DFT results

When Co3CuAl2 (P4mm) is calculated with MACE-MPA-0 (machine-learned potential), the E$_{f}$ is -0.24 eV atom⁻¹. When LiRb2TeF (P4/mmm, no. 123) is calculated with r2SCAN meta-GGA, the E$_{f}$ is -1.72 eV atom⁻¹. When Ti$_{4}$MoAl (P4/mmm) is calculated with HSE06 hybrid DFT, the E$_{f}$ is -0.13 eV atom⁻¹. We ran r2SCAN meta-GGA on Ba$_{4}$PI$_{5}$ (C2/m) and found that its E$_{f}$ is -2.03 eV atom⁻¹. When KInS$_{2}$ (R-3m) is calculated with r2SCAN meta-GGA, the E$_{f}$ is -1.13 eV atom⁻¹. We ran MACE-MPA-0 (machine-learned potential) on NaGaTe2 (I-42d, no. 122) and found that its E$_{f}$ is -0.62 eV atom⁻¹. When HfZrGa (P6$_{3}$/mmc) is calculated with HSE06 hybrid DFT, the E$_{f}$ is -0.42 eV atom⁻¹. When ordered MnCo$_{2}$In$_{1.5}$Ga$_{1.5}$ (I4/mmm) is calculated with r2SCAN meta-GGA (remark: doubtful), the E$_{f}$ is 0.04 eV atom⁻¹. We ran mBEEF on RhPtAl$_{2}$ (I4/mmm) and found that its E$_{f}$ is -1.23 eV atom⁻¹. When LuGeNO2 (Imma) is calculated with DFT-LDA (remark: doubtful: it includes the strain energy of another functional's geometry), the E$_{f}$ is -2.08 eV atom⁻¹. When ordered Ba$_{2}$SiSe$_{0.5}$S$_{3.5}$ (P1) is calculated with GAM, the E$_{f}$ is -1.46 eV atom⁻¹. We ran RPA@r2SCAN on ordered W$_{0.5}$Mo$_{0.5}$Ru (I4/mmm) and found that its E$_{f}$ is 0.07 eV atom⁻¹. We ran r2SCAN+rVV10 on CrNi$_{3}$S$_{4}$ (P-43m) and found that its E$_{f}$ is -0.62 eV atom⁻¹. When ordered GaAs$_{0.4}$Sb$_{0.6}$ (R-3m) is calculated with DFT-LDA (remark: doubtful: it includes the strain energy of another functional's geometry), the E$_{f}$ is 0.00 eV atom⁻¹. When Ba$_{2}$MgS$_{2}$I$_{2}$ (I4/mmm) is calculated with r2SCAN meta-GGA, the E$_{f}$ is -2.16 eV atom⁻¹. When Ti$_{4}$TaIr$_{3}$ (I4/mmm) is calculated with DFT-LDA (remark: doubtful: it includes the strain energy of another functional's geometry), the E$_{f}$ is -0.74 eV atom⁻¹. When PtSiS (Pca2$_{1}$) is calculated with LAK (remark: doubtful: it includes the strain energy of another functional's geometry), the E$_{f}$ is -0.78 eV atom⁻¹. When Ni$_{5}$InTe (P4/mmm) is calculated with optB86b-vdW, the E$_{f}$ is -0.05 eV atom⁻¹. We ran SCAN+rVV10 on ordered Ba$_{0.5}$Ca$_{0.5}$N$_{6}$ (Pm) and found that its E$_{f}$ is -0.27 eV atom⁻¹. When IrRhZnAl (F-43m) is calculated with GGA-PBEsol, the E$_{f}$ is -0.69 eV atom⁻¹. We ran HSE06 hybrid DFT on B$_{4}$PAsSb$_{2}$ (Pmm2) and found that its E$_{f}$ is 0.10 eV atom⁻¹. When Ta$_{3}$MoGa$_{2}$C$_{2}$ (P3m1) is calculated with rev-vdW-DF2 (remark: doubtful: it includes the strain energy of another functional's geometry), the E$_{f}$ is -0.48 eV atom⁻¹. We ran r2SCAN meta-GGA on Ir$_{2}$In$_{2}$B (Immm) and found that its E$_{f}$ is -0.28 eV atom⁻¹. When Ca2LuWO6 (C2/m) is calculated with GGA-PBEsol, the E$_{f}$ is -2.90 eV atom⁻¹. We ran GGA-PBEsol on TiW$_{2}$ (Fd-3m) and found that its E$_{f}$ is 0.05 eV atom⁻¹. We ran TPSS on CdScAsSe (R3m) and found that its E$_{f}$ is -0.78 eV atom⁻¹. When Bi$_{2}$AsN (P4/mmm) is calculated with GGA-PBEsol, the E$_{f}$ is 0.66 eV atom⁻¹. When VMn$_{2}$ (I4/mmm) is calculated with PET-OMat-S (machine-learned potential), the E$_{f}$ is -0.13 eV atom⁻¹. When Hf$_{4}$C (Pm-3m) is calculated with HSE06 hybrid DFT, the E$_{f}$ is -0.25 eV atom⁻¹. We ran r2SCAN meta-GGA on NiCo$_{3}$ (Pmmm) and found that its E$_{f}$ is -0.01 eV atom⁻¹. We ran MACE-MPA-0 (machine-learned potential) on BaAgGe3 (I4mm) and found that its E$_{f}$ is -0.33 eV atom⁻¹. When K$_{2}$TlGaSe$_{6}$ (Cm) is calculated with optB88-vdW (remark: doubtful: it includes the strain energy of another functional's geometry), the E$_{f}$ is -0.53 eV atom⁻¹.